With r²SCAN, we obtain for barium titanium tantalum oxide (Ba₇Ti₂Ta₄O₂₁) (space group No. 166) a bulk over shear modulus of 2.05, a longitudinal sound speed of 5.37 km/s, a transverse sound speed of 2.92 km/s, a mean sound speed of 3.26 km/s, a Debye temperature of 402 K and a minimum lattice thermal conductivity of 1.1 W/(m K).
With r²SCAN, we obtain for yttrium bismuth oxide (YBiO₄) (space group No. 15) a bulk over shear modulus of 2.39, a longitudinal sound speed of 5.36 km/s, a transverse sound speed of 2.78 km/s, a mean sound speed of 3.11 km/s, a Debye temperature of 392 K and a minimum lattice thermal conductivity of 1.1 W/(m K).
With r2SCAN+U, we obtain for rubidium manganese fluoride (Rb₂MnF₅) (space group No. 123) a bulk over shear modulus of 1.84, a longitudinal sound speed of 3.47 km/s, a transverse sound speed of 1.95 km/s, a mean sound speed of 2.17 km/s, a Debye temperature of 243 K and a minimum lattice thermal conductivity of 0.58 W/(m K).
With r²SCAN, we obtain for Dy2Au2Sn (space group P42/mnm) (remark: metallic, and in good metals electrons carry most of the heat) a bulk over shear modulus of 2.31, a longitudinal sound speed of 3.39 km/s, a transverse sound speed of 1.77 km/s, a mean sound speed of 1.98 km/s, a Debye temperature of 207 K and a minimum lattice thermal conductivity of 0.48 W/(m K).
Calculations on intermetallic SrPd₆Sn₄ (space group No. 187) with r²SCAN (remark: metallic, and in good metals electrons carry most of the heat) yield a bulk over shear modulus of 4.80, a longitudinal sound speed of 3.97 km/s, a transverse sound speed of 1.60 km/s, a mean sound speed of 1.81 km/s, a Debye temperature of 200 K and a minimum lattice thermal conductivity of 0.55 W/(m K).
Calculations on orthorhombic Ga2Se3 (space group Imm2) with r2SCAN+rVV10 yield a bulk over shear modulus of 1.60, a longitudinal sound speed of 3.69 km/s, a transverse sound speed of 2.15 km/s, a mean sound speed of 2.39 km/s, a Debye temperature of 244 K and a minimum lattice thermal conductivity of 0.53 W/(m K).
Calculations on potassium bismuth oxide (K₄Bi₂O₅) (space group No. 2) with r²SCAN yield a bulk over shear modulus of 1.86, a longitudinal sound speed of 3.35 km/s, a transverse sound speed of 1.87 km/s, a mean sound speed of 2.08 km/s, a Debye temperature of 226 K and a minimum lattice thermal conductivity of 0.52 W/(m K).
Calculations on CaMoO4 (space group I41/amd) with r²SCAN yield a bulk over shear modulus of 2.70, a longitudinal sound speed of 5.65 km/s, a transverse sound speed of 2.81 km/s, a mean sound speed of 3.16 km/s, a Debye temperature of 382 K and a minimum lattice thermal conductivity of 1.0 W/(m K). When CaMoO4 (I41/a) is measured, the longitudinal speed of sound is 5.634 km/s (293 K, Hill average from single-crystal elastic constants) and the Debye temperature is 432.8 K (298 K, from elastic constants, Hill average from single-crystal elastic constants, ultrasonic pulse). When CaMoO4 (tetragonal, I41/a) is measured, the transverse speed of sound is 3.066 km/s (single crystal, 298 K, Hill average of single-crystal constants, adiabatic, ultrasonic pulse).